Computed values

* (110) VW$_{2}$Cr$_{3}$ surface in P4/mmm, No. 123, 4.2 Å film: DFT-r2SCAN work function Φ 4.7 eV